Simulation summary

| Crystal | Space group | System | Theory | Remark | E_form [eV/atom] |
|---|---|---|---|---|---|
| Sc2Y2GaN5 | R-3m | - | DFT (LDA) | doubtful: it includes the strain energy of another functional's geometry | -1.74 |
| BaSb4O6 | P4/mmm, tetragonal | - | DFT-PBEsol | - | -1.40 |
| Y3AuIn5 | P-62m | - | MACE-MPA-0 (machine-learned potential) | - | -0.54 |
| AgCrRh2 | P4/mmm | - | DFT-r2SCAN | doubtful: a missing or small moment may come from starting with too little spin, or none | 0.11 |
| yttrium silver germanide Y2AgGe6 | Amm2, orthorhombic | - | SCAN | doubtful: it includes the strain energy of another functional's geometry | -0.39 |
| TaPd5Si | P4/mmm | - | DFT-r2SCAN | - | -0.53 |
| In2SbTe3 | P-3m1, trigonal | - | DFT-r2SCAN | doubtful: it includes the strain energy of another functional's geometry | -0.32 |
| TiCr2Pt9 | P4/mmm | - | DFT (LDA) | doubtful: it includes the strain energy of another functional's geometry | -0.42 |
| Sr2TeI2 | P-3m1, trigonal | - | r2SCAN+rVV10 | - | -2.13 |
| cesium copper gold chloride Cs2CuAuCl6 | I4/mmm, tetragonal | - | MACE-MPA-0 (machine-learned potential) | - | -1.24 |
| sodium indium aluminum selenide Na2InAlSe4 | I-4, tetragonal | - | PET-OMat-S (machine-learned potential) | - | -0.94 |
| LaFe2Si2N | Cmmm | - | MACE-MPA-0 (machine-learned potential) | not the ground state; doubtful | -0.53 |
| strontium copper antimonide SrCuSb | P63/mmc, hexagonal | - | DFT-r2SCAN | - | -0.84 |
| Hf4Se5S3 | Pm, monoclinic | Pm site ordering, fraction of unlike pairs = 33% | PET-OMAD-S+D3(BJ) (machine-learned potential) | - | -1.45 |
| CH3GeNO | Pnma | - | HSE06+D3(BJ) | doubtful: it includes the strain energy of another functional's geometry | -0.19 |
| francium calcium phosphide Fr4CaP2 | R-3m, rhombohedral | - | DFT-r2SCAN | - | -0.33 |
| titanium iridium germanide TiIr4Ge3 | I4/mmm, tetragonal | - | PET-OMat-S (machine-learned potential) | - | -0.23 |
| RePt3S8 | C2/m | - | SOGGA | doubtful: it includes the strain energy of another functional's geometry | -0.33 |
| Ca2SiTe4 | P21/m, monoclinic | - | DFT-PBEsol | - | -0.85 |
| tantalum zinc bromide Ta2ZnBr6 | C2/m, monoclinic | - | SevenNet-l3i5 (machine-learned potential) | doubtful: it includes the strain energy of another functional's geometry | -0.77 |
| Mn3Pt5 | P2/m | - | DFT-r2SCAN | doubtful: it includes the strain energy of another functional's geometry | -0.62 |
| cobalt palladium nickel silicide CoPd2NiSi4 | Pm, monoclinic | - | DFT-PBEsol | - | -0.58 |
| K2TeF2Cl4 | I4/mmm | - | WC | doubtful: it includes the strain energy of another functional's geometry | -1.66 |
| ScRh5Sb | P4/mmm | - | MS-PBEl | doubtful: it includes the strain energy of another functional's geometry | -0.40 |